{"formula": "CsBa2LaGe4 (cesium barium lanthanum germanide)", "sg": "#59", "xc": "DFT (r2SCAN)", "formation enthalpy [eV atom⁻¹]": -0.61}
{"formula": "intermetallic WCo6Al", "sg": "#225", "xc": "DFT (r2SCAN)", "maximum local moment m_max [μ_B]": 1.40, "magnetization [T]": 0.00, "Fermi-level spin polarization magnitude [%]": 0.00, "energy change from FM to the most stable non-FM ordering [meV per magnetic atom]": -7}
{"formula": "InMoO4 (indium molybdenum oxide)", "sg": "#65", "xc": "r2SCAN+U", "ρ [g/cm3]": 6.31, "energy relative to the most stable decomposition products [meV/atom]": 8}
{"formula": "Ba6SrZnSn8O24", "sg": "#38", "xc": "r2SCANh", "calculated energy gap [eV]": 2.60}
{"formula": "Ca7Mn16ZnAs16 (calcium manganese zinc arsenide)", "sg": "#8", "xc": "DFT (r2SCAN)", "calculated energy gap [eV]": 0.13}
{"formula": "Hf3TiGe7TcF32", "sg": "#1", "xc": "r2SCAN+rVV10", "shear modulus G [GPa]": 13, "Young's modulus E [GPa]": 33}
{"formula": "TaSbO4", "sg": "Pna21", "case": "(010) surface", "xc": "DFT (r2SCAN)", "surface energy per unit area [J/m^2]": 0.93}
{"formula": "Ti2V3CrB2C4", "sg": "#38", "xc": "DFT (r2SCAN)", "shear modulus G [GPa]": 202, "Young's modulus E [GPa]": 484}
{"formula": "(111) intermetallic LiMg2Pt surface", "sg": "#225", "xc": "RPBE", "RPBE-calculated hydrogen adsorption energy ΔE_H* [eV]": -0.31, "CO adsorption energy (RPBE) [eV]": -0.70, "RPBE adsorption energy of H relative to that of CO [eV]": 0.39}
{"formula": "CsHfReN4 (cesium hafnium rhenium nitride)", "sg": "#33", "xc": "r2SCAN+rVV10", "formation enthalpy [eV atom⁻¹]": -0.82}
{"formula": "Mg2TiO3 (magnesium titanium oxide)", "sg": "#187", "xc": "DFT (r2SCAN)", "formation enthalpy [eV atom⁻¹]": -2.83}
{"formula": "Rb2FeSi3O9", "sg": "#2", "xc": "r2SCAN+U", "shear modulus G [GPa]": 34, "Young's modulus E [GPa]": 89}
{"formula": "Y2CI2", "sg": "P-3c1", "xc": "r2SCAN+rVV10", "net magnetization [μB/atom]": 0.00}
{"formula": "RbSc2SnO2 (rubidium scandium tin oxide)", "sg": "#164", "xc": "DFT (r2SCAN)", "net magnetization [μB/atom]": 0.00}
{"formula": "SrW2O7 (strontium tungsten oxide)", "sg": "#2", "xc": "hybrid DFT (HSE06)", "calculated smallest direct gap [eV]": 0.61}
{"formula": "K3Gd3O5NH", "sg": "#12", "xc": "hybrid DFT (HSE06)", "remark": "the magnetic order is undecided", "maximum local moment m_max [μ_B]": 6.91, "magnetization [T]": 0.00, "energy change from FM to the most stable non-FM ordering [meV per magnetic atom]": -2}